DFT results

Formula & Symmetry & Method & Remark & Result \\
\hline
cubic Ni2Ta4C & Fd-3m & r²SCAN & - & C11 391 GPa; C12 171 GPa; C44 118 GPa \\
monoclinic TaTi5N6 & C2/m & r²SCAN & - & C46 40.8 GPa \\
monoclinic Ga7Zr3 & C2/m & r²SCAN & - & C11 154 GPa; C12 59.5 GPa; C13 81.0 GPa; C22 192 GPa; C23 75.0 GPa; C33 194 GPa \\
monoclinic ordered Mg0.75Zn0.25O & Cm & r²SCAN & - & C44 49.6 GPa; C55 44.3 GPa; C66 52.7 GPa; C15 -17.3 GPa; C25 -3.6 GPa; C35 -3.4 GPa \\
zinc-blende BePo & - & r²SCAN & - & C11 84.3 GPa; C12 33.9 GPa; C44 42.8 GPa \\
orthorhombic AlSrON & Pca21 & r²SCAN & - & C44 51.7 GPa; C55 62.2 GPa; C66 38.3 GPa \\
rhombohedral LaBaS2 & R-3m & r2SCAN+rVV10 & - & C11 110 GPa; C12 33.8 GPa; C13 50.3 GPa; C33 98.4 GPa; C44 52.6 GPa; C14 21.4 GPa \\
TiNb14V & P4/mmm & r²SCAN & - & C11 243 GPa; C12 130 GPa; C13 125 GPa; C33 245 GPa; C44 21.9 GPa; C66 27.6 GPa \\
monoclinic Au2PdNiO4 & C2/m & r2SCAN+U & - & C46 -1.3 GPa \\
monoclinic Mn8Ta3Sc & Cm & r²SCAN & - & C11 229 GPa; C12 26.8 GPa; C13 43.3 GPa; C22 223 GPa; C23 13.3 GPa; C33 231 GPa \\
triclinic Mg3V5O16B4 & P1 & r2SCAN+U & - & C24 -4.6 GPa; C25 1.5 GPa; C26 -2.6 GPa; C34 8.3 GPa; C35 0.8 GPa; C36 -3.4 GPa \\
PdTi3Se6 & R-3 & r²SCAN & - & C15 6.4 GPa \\
Ba2Pt6SnSi & C2/m & r²SCAN & - & C44 46.6 GPa; C55 26.5 GPa; C66 40.7 GPa; C15 -0.8 GPa; C25 -12.2 GPa; C35 0.1 GPa \\
Mg4IrSn & P-1 & r²SCAN & - & C45 0.6 GPa; C46 3.2 GPa; C56 -2.7 GPa \\
orthorhombic VMnMg2N4 & Pmn21 & r²SCAN & - & C44 71.9 GPa; C55 75.4 GPa; C66 44.1 GPa \\
Np(IO3)4 & P42/n & r2SCAN+rVV10 & elastically unstable & C16 -3.0 GPa \\
orthorhombic NdLiGeO4 & Pbcn & r²SCAN & - & C44 62.1 GPa; C55 74.8 GPa; C66 75.5 GPa \\
tetragonal IrNi2Co & I-4m2 & r²SCAN & - & C11 329 GPa; C12 168 GPa; C13 206 GPa; C33 341 GPa; C44 154 GPa; C66 137 GPa \\
monoclinic ZrMnLa2S6 & P21/c & r²SCAN & - & C46 2.2 GPa \\
Sc4FeRh5 & P4/mmm & r²SCAN & - & C11 252 GPa; C12 117 GPa; C13 105 GPa; C33 261 GPa; C44 64.4 GPa; C66 65.9 GPa \\
orthorhombic AgSmAs2 & Pnma & r²SCAN & - & C44 67.9 GPa; C55 44.1 GPa; C66 44.1 GPa \\
monoclinic Pt2Ge3 & P21/m & r²SCAN & - & C46 0.9 GPa \\
tetragonal Ru2YSiP & I4mm & r²SCAN & - & C11 328 GPa; C12 131 GPa; C13 95.8 GPa; C33 264 GPa; C44 98.6 GPa; C66 147 GPa \\
rhombohedral Mn2Ti3WP6O24 & R3 & r2SCAN+U & - & C11 215 GPa; C12 102 GPa; C13 91.5 GPa; C33 173 GPa; C44 57.3 GPa; C14 -5.0 GPa \\